When Ag2PdCl4 in Cmce is calculated with r²SCAN, the hole effective mass in the heaviest direction is 1.421 mₑ, the vertical energy spacing from the valence band edge to the next band below is 0.21 eV, the highest conduction- or valence-band effective mass m* in any direction is 4.06 mₑ and the greater of the density-of-states masses mde and mdh is 4.78 mₑ.
When LaMgAl in Imma is calculated with r2SCAN+rVV10, the formation energy from the elements is -0.35 eV atom⁻¹.
When LiPt2Bi3 in Fmm2 is calculated with PBE, the formation energy from the elements is -0.27 eV atom⁻¹.
We ran PBEsol on Th4Pt2Cd3 in Cmmm and found that its calculated density is 11.87 g/cm^3 and its total density of states (TDOS) at EF is 1.04 per eV per atom.
When KLiCdTe2 in P3m1 is calculated with at 0 K, r2SCAN+rVV10, the largest linear electro-optic coefficient at constant strain is 5.37 pm/V, the maximum n³r (clamped) is 69.4 pm/V and the n³r^S/ε in the optimum orientation (ε ∥ applied field) is 7.69 pm/V.
We ran a learned potential, in random cells that it relaxed and DFT didn't on ordered ZnSnSb0.5P1.5 in Pmm2 (pair: P Sb) and found that its chemical ordering energy from an ML potential on its own optimized structures, without DFT reoptimization is -1 meV atom⁻¹.
We ran PBEsol on BaPdSb3 in Pm-3m (wavelength: 532, thickness: 10) and found that its minimum plasma energy over polarizations is 5.08 eV, its R at 532 nm is 54 %, its plasmonic quality factor −ε1/ε2 at 532 nm is 0.55, its CIELAB lightness is 81, its red–green coordinate a* is 5 and its CIE b* is 16.
We ran G0W0 with spin-orbit coupling on SbTeI in C2/m and found that its theoretical band gap Eg is 1.28 eV. Measurements on SbTeI (phase not stated) find an optical gap of 1.25 eV (along c, E parallel to c).
We ran r²SCAN on Li2BeSiO4 (lithium beryllium silicate) in Pc and found that its theoretical band gap Eg is 6.92 eV.
We ran r²SCAN on Zr2InC MAX phase in P63/mmc and found that its solar absorptance of a flat surface is 48 %, its plasmonic quality factor −ε1/ε2 at 633 nm is 0.00, its R at 633 nm is 49 %, its daylight transmittance at a film thickness of 10 nm is 24 %, its 633 nm reflectivity contrast between light polarizations is 4 points and its average interband ε2 from 800 to 2500 nm is 21.4.
When CaAuAs in P6_3/mmc (temperature: 300, doping: 20) is calculated with scattering in proportion to the density of states in r2SCAN with spin-orbit coupling, the S (n-type, 10²⁰ cm⁻³, 300 K, τ ∝ 1/DOS) is -14 uV/K and the Seebeck coefficient α at 300 K for 10²⁰ cm⁻³ hole doping with relaxation time τ ∝ 1/DOS is 12 uV/K.
When Cu3Ga5As2Se6 in P-42m is calculated with a calculation of effective masses (r2SCAN on HSE06's structure, without spin-orbit coupling), the energy separation between the VBM and the opposite-spin valence band edge is 0.00 eV and the r2SCAN mean effective mass m* of the heavier carrier type is 0.81 mₑ.